{"compound": "VSn2", "space_group": "I4/mcm", "system": "(101) surface, 8.3 Å film", "method": "PBEsol", "surface energy [J/m²]": 1.09}
{"compound": "CsBr(112̄0) surface", "space_group": "P6₃/mmc, #194", "system": "film thickness 12.4 Å", "method": "HSE12", "remark": "doubtful: it includes the strain energy of another functional's geometry", "surface energy [J/m²]": 0.16}
{"compound": "Mg₄AgGa₅(110) surface", "space_group": "P4/mmm, #123", "system": "film thickness 4.2 Å", "method": "PET-MAD-S 1.6 (machine-learned potential)", "surface energy [J/m²]": 0.70}
{"compound": "HfTiNi₂(010) surface", "space_group": "P2₁/m, #11", "system": "film thickness 9.9 Å", "method": "r²SCAN+rVV10", "surface energy [J/m²]": 2.57}
{"compound": "Mg₄GaSn₅(110) surface", "space_group": "P4/mmm, #123", "system": "film thickness 9.4 Å", "method": "LDA", "remark": "doubtful: it includes the strain energy of another functional's geometry", "surface energy [J/m²]": 0.52}
{"compound": "Ca₂AlSi(010) surface", "space_group": "Amm2, #38", "system": "film thickness 6.6 Å", "method": "PET-OMat-S (machine-learned potential)", "surface energy [J/m²]": 0.78}
{"compound": "HgZn₂S₃(010) surface", "space_group": "Fdd2, #43", "system": "film thickness 17.6 Å", "method": "r2SCAN", "surface energy [J/m²]": 0.38}
{"compound": "Fe2Pt2Ni5", "space_group": "C2/m", "system": "(001) surface, 6.2 Å film", "method": "PBEsol", "surface energy [J/m²]": 1.89}
{"compound": "Sr2HgGe", "space_group": "Fm-3m", "system": "(110) surface, 8.2 Å film", "method": "PBEsol", "surface energy [J/m²]": 0.66}
{"compound": "Cu2ZnSiO4", "space_group": "C2/m", "system": "(010) surface, 4.2 Å film", "method": "HSE06", "surface energy [J/m²]": 0.90}
{"compound": "Ag₃AuSe₂(101̄0) surface", "space_group": "R32, #155", "system": "film thickness 6.3 Å", "method": "PET-OMAD-S (machine-learned potential)", "surface energy [J/m²]": 0.22}
{"compound": "PdZn₃(100) surface", "space_group": "I4/mmm, #139", "system": "film thickness 9.2 Å", "method": "optB88-vdW", "remark": "doubtful: it includes the strain energy of another functional's geometry", "surface energy [J/m²]": 1.30}
{"compound": "MgIrZn₂(100) surface", "space_group": "I4̄m2, #119", "system": "film thickness 5.6 Å", "method": "TM", "remark": "doubtful: it includes the strain energy of another functional's geometry", "surface energy [J/m²]": 1.77}
{"compound": "Ba₃CaMg(001) surface", "space_group": "Cmcm, #63", "system": "film thickness 12.5 Å", "method": "HSE06", "remark": "doubtful: it includes the strain energy of another functional's geometry", "surface energy [J/m²]": 0.33}
{"compound": "LaYCo₂(010) surface", "space_group": "Amm2, #38", "system": "film thickness 10.0 Å", "method": "PBEsol", "surface energy [J/m²]": 1.41}
{"compound": "CdHgTe2", "space_group": "P3m1", "system": "(11-20) surface, 11.5 Å film", "method": "HSE06", "surface energy [J/m²]": 0.14}
{"compound": "MgTiAuAg(110) surface", "space_group": "F4̄3m, #216", "system": "film thickness 4.6 Å", "method": "r2SCAN", "surface energy [J/m²]": 1.20}
{"compound": "SrN(001) surface", "space_group": "C2/m, #12", "system": "film thickness 13.3 Å", "method": "r²SCAN+D3(BJ)", "surface energy [J/m²]": 0.70}
{"compound": "LaY₄Al₂(101̄1) surface", "space_group": "R3̄m, #166", "system": "film thickness 13.5 Å", "method": "PBEsol", "surface energy [J/m²]": 1.09}
{"compound": "MnCo₅(101) surface", "space_group": "P4/mmm, #123", "system": "film thickness 11.9 Å", "method": "HSE06", "remark": "doubtful: it includes the strain energy of another functional's geometry", "surface energy [J/m²]": 2.13}
{"compound": "Sc5MoN6", "space_group": "C2/m", "system": "(010) surface, 14.0 Å film", "method": "rev-vdW-DF2", "remark": "doubtful: it includes the strain energy of another functional's geometry", "surface energy [J/m²]": 2.77}
{"compound": "Mg₄La₂PtAg(110) surface", "space_group": "Amm2, #38", "system": "film thickness 7.8 Å", "method": "HSEsol", "remark": "doubtful: it includes the strain energy of another functional's geometry", "surface energy [J/m²]": 1.19}
{"compound": "pseudobrookite Sc₂TiO₅(001) surface", "system": "film thickness 15.0 Å", "method": "r²SCAN+D3(BJ)", "surface energy [J/m²]": 1.39}
{"compound": "MgBe₂Te₃(010) surface", "space_group": "Cc, #9", "system": "film thickness 6.3 Å", "method": "PBEsol", "surface energy [J/m²]": 0.44}